{"compound": "NaNbSe2 (sodium niobium selenide)", "space_group": "P63/mmc", "method": "HSE06@PBE", "theoretical band gap Eg [eV]": 0.84}
{"compound": "chalcopyrite Ga0.5Al0.5P", "system": "-1.5% (001) biaxial strain", "method": "GFN1-xTB (tight binding)", "V/N [Å³/atom]": 21.6}
{"compound": "CuAu-ordered CuInS2", "space_group": "P-4m2", "method": "DFT (PBEsol)", "isotropic shear modulus μ (Hill approximation) [GPa]": 26.32, "Young's modulus (Voigt–Reuss–Hill average) [GPa]": 70.82, "ΔE relative to I-42d [meV/atom]": 1.82, "isotropic Poisson ratio (VRH)": 0.345, "polycrystalline P-wave velocity [km s⁻¹]": 4.796, "transverse sound velocity vt of the polycrystalline aggregate [km s⁻¹]": 2.332}
{"compound": "Nb6Mo3W", "space_group": "Amm2", "method": "HSE06 hybrid DFT", "enthalpy of formation [eV per atom]": -0.10}